First-principles data

Q: What does CHGNet 0.3.0 (machine-learned potential) give for CdZnO2 [Cm] (-1.5% biaxial strain in the (001) plane)?
A: The mean atomic volume is 14.4 Å^3/atom.

Q: What does PET-OMat-S (machine-learned potential) give for Sr2ZnOsO6 [No. 123]?
A: The mean atomic volume is 13.1 Å^3/atom.

Task: estimate the PET-MAD-S 1.6 (machine-learned potential) result for Zr3NbN4 [Cmmm].
Answer: mean atomic volume 11.8 Å^3/atom

Q: What does vdW-DF-C09 give for Sc2Se3 [No. 166]?
A: The mean atomic volume is 23.5 Å^3/atom.

Task: estimate the SevenNet-l3i5 (machine-learned potential) result for ordered Ge0.5Si0.5O2 [No. 65] (under 2 GPa pressure).
Answer: mean atomic volume 8.7 Å^3/atom

Task: estimate the PET-OMat-S (machine-learned potential) result for Li2BiNbO6 [No. 38] (uniaxially strained by +1.5% along [010]).
Answer: mean atomic volume 15.6 Å^3/atom

Q: What does PBE give for Pd2Ni3 [No. 12] (in the ferromagnetic phase)?
A: The mean atomic volume is 12.8 Å^3/atom.

Q: What does r2SCAN give for Li2AsCl [No. 187] (under 2 GPa pressure)?
A: The mean atomic volume is 17.8 Å^3/atom.

Task: estimate the r2SCAN result for Hf2N2O [No. 12].
Answer: mean atomic volume 11.7 Å^3/atom

Q: What does MACE-MPA-0+D3(BJ) (machine-learned potential) give for NbOI2 [No. 5]?
A: The mean atomic volume is 27.6 Å^3/atom.

Task: estimate the PET-OMat-S (machine-learned potential) result for Ag3In5 [No. 38].
Answer: mean atomic volume 23.0 Å^3/atom

Task: estimate the PBE result for HfZrTa2O8 [Pmmm].
Answer: mean atomic volume 12.5 Å^3/atom